Calculated properties

With DFT (PBEsol), we obtain for the band of the Si-C stretch of CH2 bonded to C and Si (mixed with the skeletal bend at Si bonded to C, two Cl and Si; one mode per cell) at the reacting site after the step Si-H* + Si(nPr)Cl3 → Si-Si(nPr)Cl2* + HCl on Si(100)-(2×1) with the dangling bond of each dimer atom saturated by H (1.2 nm² surface cell) (remark: not checked against measurements; the product may have lower forms) an infrared intensity (per cell, field normal to the surface) of 6.4 km/mol. Calculations on the band of the torsion of CH3 bonded to C (one mode per cell) at the reacting site after the step O-H* + Mo(NtBu)2(NMe2)2 → O-Mo(NtBu)2(NMe2)* + HNMe2 on α-cristobalite SiO2(101) with 4.9 single silanols per nm² (1.6 nm² cell) with rev-vdW-DF2 (remark: not checked against measurements; the product may have lower forms) yield an infrared intensity (per cell, field normal to the surface) of 0.0 km/mol. With DFT (PBEsol), we obtain for the band of the C-H stretch of CH bonded to two C and Hf (5 modes per cell) at the reacting site after the step N-H* + HfCp(NMe2)3 → N-Hf(C5H5)(NMe2)2* + HNMe2 on (0001)-oriented β-Si3N4 with 6.0 NH2 and 6.0 NH surface species per nm² (1.5 nm² surface cell) (remark: not checked against measurements; the product may have lower forms; rough, from few k-points) an infrared intensity (per cell, summed over both in-plane directions) of 5.9 km/mol. With r²SCAN+rVV10, we obtain for the band of the skeletal bend at Al bonded to six O (mixed with the antisymmetric Al-O stretch of O bonded to two Al and Hf; skeletal bend at Hf bonded to six O; one mode per cell) at the reacting site after the step O-H* + Hf(OMe)4 → O-Hf(OMe)3* + MeOH on hydroxyl-terminated α-Al2O3(0001) (15.3 μ-OH/nm²) (1.4 nm² surface cell) (remark: not checked against measurements; the product may have lower forms; less sure, as it couples to atoms that were held) an infrared intensity (per cell, field normal to the surface) of 50 km/mol.